Calculated properties

Crystal  Symmetry  Case  experiment  Method  Formation energy [eV per atom]
PtSn₂ZrS₈  C2/m  -  -  DFT (r2SCAN)  -0.8
NiIrSi  F-43m  -  -  DFT (PBE)  0.0
galena (PbS)  Fm-3m  -  formation enthalpy -100.4 kJ/mol (298 K)  DFT-LDA  -0.6
Ga₃Tl₃S₂Se₄  -  two-dimensional structure  -  DFT (PBEsol)  -0.4